Simulation summary

VSi<sub>2</sub>/CdZnTe<sub>2</sub>(001) metal-semiconductor junction by DFT-r2SCAN => energy per unit interface area 1.60 J/m2
Ag/Fe interface by DFT-r2SCAN => specific interface energy σ<sub>int</sub> 0.935 J/m2, work of separation W<sub>sep</sub> 2.50 J/m2